non-spin-polarized r2SCAN+rVV10//rev-vdW-DF2 predicts that the reaction NH* → H* + N* on tetragonal MoSi2(112) (remark: the same calculation in rev-vdW-DF2 missed its lab check; these minima needn't be the lowest) has a forward energy barrier measured from the nearest reactant-side minimum along the reaction path of 1.375 eV and a reverse activation energy relative to the adjacent product-side local minimum of 0.668 eV.

ωB97M-V//ωB97X-D3(BJ) predicts that gaseous BMe3(NMe3) (name: trimethyl(trimethylamine)boron) (remark: not checked against measurements) has a vertical ionization potential of 9.36 eV and an adiabatic ionization energy of 8.13 eV.

transition-state theory on optB88-vdW//r2SCAN+rVV10 gives the reaction O-H* + HfCpCl3 → O-Hf(C5H5)Cl2* + HCl (HfCpCl3 = trichloro(cyclopentadienyl)hafnium) at a full inhibitor layer of bis(dimethylamino)dimethylsilane (bound by SiMe2(NMe2)2 + H* → SiC4H12N* + C2H7N; 1.7 per nm²), less one molecule per cell, on a-HfO<sub>2</sub> slab with 6.7 surface OH per nm² (1.19 nm² surface unit cell, gas-phase pressure of 10 Pa) (remark: not checked against measurements; from a constrained structure, not a true saddle; one patch of a glass that a learned potential made; the separated products may be too high; with estimated vibrations) a log10 of net reaction events per site per second at 150 °C, disregarding competing reactions of 4.1, a log10 of net reaction events per site per second at 250 °C, disregarding competing reactions of 4.1 and a log10 of net reaction events per site per second at 350 °C, disregarding competing reactions of 3.9.

optB88-vdW//rev-vdW-DF2 predicts that an acac overlayer on the mixed Al/Rh termination of RhAl(110) (1.77 nm² cell, acac: acetylacetonate) (remark: not checked against measurements) has a coverage-dependent average formation energy per adsorbate, θ = 4.0 nm⁻², relative to CH<sub>4</sub>, H<sub>2</sub>O and H<sub>2</sub> in the gas phase of 4.14 eV and a coverage-dependent average formation energy per adsorbate, θ = 4.5 nm⁻², relative to CH<sub>4</sub>, H<sub>2</sub>O and H<sub>2</sub> in the gas phase of 4.26 eV.